r2SCAN+rVV10 run on (0001) surface of AlN with three fluorine atoms for every four outermost aluminum atoms, surface Al atom (bonded to 3 N and F; 1.8 Å below the adsorbate-free surface's top heavy atom; one of 2 alike) beside intact adsorbed MeOH, 1.00 nm⁻² coverage (remark: the slab has an unscreened polarization field; a bond of the surface opens) finished: shortest Al–N bond = 1.86 Å, longest Al–N bond = 1.93 Å, length of the Al–F bond = 1.96 Å